DFT results

amorphous indium gallium zinc oxide with an atomic ratio of In:Ga:Zn = 1:2:1, Ga atom (neighbours O at 1.84, 1.87, 2.02 and 2.08 Å; H at 1.60 Å; nearest metal Ga at 3.08 Å; 1.6 Å from the defect) at interstitial H (charge -1; as H on metal; nearest metals Ga at 1.6 Å, Ga at 2.4 Å, Ga at 2.7 Å, Ga at 2.8 Å and Zn at 3.4 Å) by HSE06 on r2SCAN geometries (remark: such values missed their lab check; a learned potential made the glass; usually not the lowest form at this charge; the sign means little, as η is near 1) -> C_Q(⁷¹Ga) 20.4 MHz, EFG asymmetry parameter η 0.94
amorphous InGaZnO4 with a low mass density of 5.53 g cm⁻³, Ga atom (bonded to 4 O; 3.76 Å from the defect) at an O vacancy (charge 0; the missing O was bonded to 1 In, 1 Ga and 1 Zn; nearest metals Ga at 1.5 Å, Zn at 1.7 Å, In at 2.1 Å, Ga at 2.8 Å and Ga at 3.3 Å) by HSE06 on r2SCAN geometries (remark: such values missed their lab check; a learned potential made the glass) -> C_Q(⁷¹Ga) 14.1 MHz
amorphous oxide of Ga and Zn in the atomic ratio 1:1, Ga atom (bonded to 4 O at 1.84 to 1.98 Å), defect-free, quenched sample 2 by LAK on r2SCAN geometries (remark: such values missed their lab check; a learned potential made the glass) -> C_Q(⁷¹Ga) 24.9 MHz
amorphous oxide of In and Ga in the atomic ratio 1:1, Ga atom (bonded to 4 O; 2.68 Å from the defect) at an O vacancy holding one H (charge +1; as H on metal; the missing O was bonded to 1 In and 3 Ga; nearest metals Ga at 1.8 Å, In at 2.0 Å, Ga at 2.5 Å, Ga at 2.7 Å and Ga at 3.0 Å) by LAK on r2SCAN geometries (remark: such values missed their lab check; a learned potential made the glass) -> C_Q(⁷¹Ga) 18.9 MHz
amorphous indium gallium zinc oxide with an atomic ratio of In:Ga:Zn = 1:1:2, Ga atom (bonded to 4 O; 3.16 Å from the defect) at an O vacancy (charge +2; the missing O was bonded to 2 Ga and 1 Zn; nearest metals Ga at 2.1 Å, Zn at 2.4 Å, Zn at 3.1 Å, Ga at 3.2 Å and Zn at 3.5 Å) by HSE06 on r2SCAN geometries (remark: such values missed their lab check; a learned potential made the glass; the sign means little, as η is near 1) -> C_Q(⁷¹Ga) 20.3 MHz
amorphous indium gallium zinc oxide with an atomic ratio of In:Ga:Zn = 1:3:2, Ga atom (with a share of the trapped electrons; neighbours O at 1.87, 1.88 and 1.90 Å; nearest metal Ga at 2.57 Å; 1.66 Å from the defect) at an O vacancy (charge 0; the missing O was bonded to 3 Ga; nearest metals Ga at 1.4 Å, Ga at 1.7 Å, Ga at 1.9 Å, Zn at 3.5 Å and Zn at 3.5 Å) by DFT-r2SCAN (remark: such values missed their lab check; a learned potential made the glass) -> C_Q(⁷¹Ga) -13.1 MHz, EFG asymmetry parameter η 0.71
amorphous In-Ga oxide (In:Ga = 3:1), Ga atom (bonded to 5 O; 3.84 Å from the defect) at an O vacancy (charge +2; the missing O was bonded to 3 In and 1 Ga; nearest metals Ga at 1.9 Å, In at 2.3 Å, In at 2.5 Å, In at 2.5 Å and In at 3.4 Å) by DFT-r2SCAN (remark: such values missed their lab check; a learned potential made the glass; includes a lasting rearrangement of the glass) -> C_Q(⁷¹Ga) 17.3 MHz, EFG asymmetry parameter η 0.61
amorphous indium gallium zinc oxide with an atomic ratio of In:Ga:Zn = 2:1:1, Ga atom (bonded to 5 O; 3.89 Å from the defect) at an O vacancy holding two H (charge 0; as two H on metals; the missing O was bonded to 3 In and 1 Zn; nearest metals In at 2.0 Å, In at 2.2 Å, In at 2.3 Å, Zn at 3.1 Å and Ga at 3.6 Å) by DFT-r2SCAN (remark: such values missed their lab check; a learned potential made the glass) -> C_Q(⁷¹Ga) 18.4 MHz, EFG asymmetry parameter η 0.16